DFT results

| Crystal | Symmetry | System | Functional | Remark | Result |
|---|---|---|---|---|---|
| wurtzite ZnO | P63mc | Si on Zn's site next to a vacancy of Zn, charge +1, spin 1/2, about C1 symmetry, nucleus: Zn with 4 O at 1.97 to 1.98 Å, 3.56 Å from the atom with the most spin | PBEsol on HSE06 geometries | the sign means little, as η is near 1 | CQ(⁶⁷Zn) -0.61 MHz |
| ZnGaInO4 | P2/m, no. 10 | Hf_In–V_In center, Ga and Zn ordered in rows, charge -1, spin 1/2, on the In site with 6 O at a mean 2.19 Å and the In site with 6 O at a mean 2.19 Å, about C1 symmetry, nucleus: Zn with 5 O at 1.97 to 2.20 Å, 2.02 Å from the atom with the most spin | PBEsol on HSE06 geometries | - | CQ(⁶⁷Zn) -12.5 MHz; ∫(ρ↑ − ρ↓) dV over the atom's Voronoi cell 0.042 electrons |